Computed values

When the gas-phase dissociative ionization e⁻ + W(CO)4(py) → W(CO)3(py)⁺ + CO + 2 e⁻ (py: pyridine) is calculated with ωB97M-V//ωB97X-D3(BJ) (remark: not checked against measurements; far from the other functionals), the 0 K thermochemical threshold energy is 8.27 eV.
We ran CCSD(T)//ωB97X-D3(BJ) on the gas-phase dissociative electron attachment e⁻ + SiI(NMe2)2 → Si(NMe2)2 + I⁻ (remark: not checked against measurements) and found that its 0 K thermochemical threshold energy is -1.55 eV.
We ran CCSD(T)//ωB97X-D3(BJ) on the gas-phase dissociative ionization e⁻ + Co(EtCp)H → Co(EtCp)⁺ + H + 2 e⁻ (remark: not checked against measurements) and found that its 0 K thermochemical threshold energy is 9.58 eV.
When the gas-phase dissociative ionization e⁻ + Fe(C2Me2)(CO)4 → Fe(CO)4⁺ + MeC≡CMe + 2 e⁻ (C2Me2: 2-butyne) is calculated with B2GP-PLYP-D3(BJ)//ωB97X-D3(BJ) (remark: not checked against measurements; the double hybrid and the other functionals disagree; a ground state's spin is unsure), the 0 K thermochemical threshold energy is 10.02 eV.